Calculated properties

crystal; system; theory; remark; lattice thermal conductivity κ_L at room temperature including only the force-constant perturbation of the defect [W/m·K]
3C-silicon carbide; Cl_C center, net charge +2, 1 unpaired e⁻, 1E20 defects/cc, free-carrier scattering omitted; PBEsol (partly with r²SCAN force constants) + T-matrix and Boltzmann transport; "the same calculation in r2SCAN missed its lab check on dopants that give free carriers; the defect's scattering is probably a little low; leaves out scattering by the defect's spin or reorientation; may not be converged in the phonon mesh; from a small supercell, whose images affect the defect strongly"; 254